* rock-salt PbTe (space group Fm-3m), neutral Te interstitial, 32-atom cell: r2SCAN meta-GGA largest host-atom relaxation distance 1.303 Å
* AgCuAl (space group P3m1, No. 156), (11-20)-oriented surface, t_film = 5.6 Å: RPBE density of electronic states g(E) within roughly 0.2 eV on either side of the Fermi level 0.382 states/eV per atom
* KHg2 (space group Imma), (110) surface, 8.6 Å film: DFT (PBEsol) work function 2.9 eV
* CdSnIBr3 (space group Cm, No. 8): PET-OMat-S (machine-learned potential) (remark: doubtful: it includes the strain energy of another functional's geometry) enthalpy of mixing ΔH_mix from the C2/m end members CdSnBr4 and CdSnI4 2.155 meV per atom